{"compound": "N2IBrCl2", "space_group": "No. 2", "method": "r2SCAN+D4", "energy of mixing from NBrCl and NICl in the P-1 structure [meV/atom]": 0.860}